Calculated properties

intermetallic RhPtNiGa (F4̄3m), manganese incorporated on the platinum sublattice, sublattice concentration 1/8
functional: PBEsol+DMFT
maximum dynamically screened moment of a d shell in the paramagnetic state: 3.682 Bohr magnetons
instantaneous d-shell moment (maximum over sites): 3.818 Bohr magnetons

intermetallic Ni₂AgCuIn₈ (P422)
functional: PBEsol+DMFT
maximum dynamically screened moment of a d shell in the paramagnetic state: 0.065 Bohr magnetons
instantaneous d-shell moment (maximum over sites): 0.965 Bohr magnetons
quasiparticle mass renormalization: 1.097